{"formula": "isolated neutral Tc–Hg atom pair", "case": "lowest electronic state found, spin-unrestricted", "xc": "scalar-relativistic r2SCAN", "net number of unpaired spins (1.6 Å apart)": 3, "net number of unpaired spins (1.8 Å apart)": 3, "net number of unpaired spins (2 Å apart)": 5, "net number of unpaired spins (2.2 Å apart)": 5, "net number of unpaired spins (2.4 Å apart)": 5, "net number of unpaired spins (2.6 Å apart)": 5}